{"compound": "tetragonal Zn3Cu2Ta (110)", "space_group": "P4/mmm, no. 123", "system": "8.0-Å-thick slab", "method": "DFT (LDA)", "density of states within about 0.2 eV of the Fermi level [states/eV per atom]": 0.492}
{"compound": "monoclinic Sn2InAu8 (100)", "space_group": "C2/m, no. 12", "system": "14.7-Å-thick slab", "method": "DFT-PBEsol", "remark": "doubtful", "density of states within about 0.2 eV of the Fermi level [states/eV per atom]": 0.394}
{"compound": "orthorhombic AlScGe (100)", "space_group": "Cmcm, no. 63", "system": "9.8-Å-thick slab", "method": "DFT-PBEsol", "density of states within about 0.2 eV of the Fermi level [states/eV per atom]": 0.499}
{"compound": "In3Ag3Mg", "system": "(0001)-cut slab, ~11 Å thick, indexed on the ordered crystal's axes", "method": "DFT (LDA)", "remark": "doubtful", "density of states within about 0.2 eV of the Fermi level [states/eV per atom]": 0.362}
{"compound": "hexagonal AlFe3", "space_group": "P6_3/mmc, no. 194", "experimental value": "AlFe3 (Fm-3m): ordered moment = 2.2 μB (for Fe, Fe_I site with eight Fe neighbours, ordered compound)", "method": "MGGAC", "density of states within about 0.2 eV of the Fermi level [states/eV per atom]": 0.576, "spin polarisation near the Fermi level [%]": -34.06, "largest spin moment on one atom [μB]": 2.662}
{"compound": "trigonal GaZn2Au2Sc (11-20)", "space_group": "P-3m1, no. 164", "system": "8.9-Å-thick slab", "method": "HISS", "density of states within about 0.2 eV of the Fermi level [states/eV per atom]": 0.260}
{"compound": "Ga2MnMg6", "system": "(10-10)-cut slab, ~14 Å thick, indexed on the ordered crystal's axes, outermost Ga replaced by Sn", "method": "DFT-HSE06", "density of states within about 0.2 eV of the Fermi level [states/eV per atom]": 0.412, "spin polarisation near the Fermi level [%]": -6.89, "largest spin moment on one atom [μB]": 4.355}
{"compound": "tetragonal NiCo3Mn4 (110)", "space_group": "P4/mmm, no. 123", "system": "8.0-Å-thick slab", "method": "DFT-HSE06", "density of states within about 0.2 eV of the Fermi level [states/eV per atom]": 0.241, "largest spin moment on one atom [μB]": 3.996}